First-principles data

- LaY3(BO3)4 (R32): DFT-r2SCAN ⟨ε∞⟩ 3.18
- In₂AsP (P4̄m2): r2SCAN+rVV10 and r2SCAN ⟨ε∞⟩ 11.03